DFT results

* gaseous CHF2Br⁺, doublet, cation of: bromodifluoromethane: ωB97X-D3(BJ) integrated spin density on each F atom (Hirshfeld partitioning) 0.00, Hirshfeld atomic spin population of bromine 1.00
* gaseous NbOF3⁻, doublet, anion of: trifluorooxoniobium: ωB97X-D3(BJ) integrated spin density on each F atom (Hirshfeld partitioning) 0.04
* gaseous SiHF2Cl⁺, doublet, cation of: chlorodifluorosilane: ωB97X-D3(BJ) integrated spin density on each F atom (Hirshfeld partitioning) 0.01, Hirshfeld atomic spin population of chlorine 0.96